Within HSE06, TiCaN₂O₈ (P-3, #147) is found to have a calculated smallest direct gap of 3.787 eV and a direction-averaged hole mass mh (harmonic mean) of 1.505 m_0.
Within HSEsol, OCl₂ (I4₁/amd, #141) (at p = 1 GPa) is found to have a calculated smallest direct gap of 3.020 eV.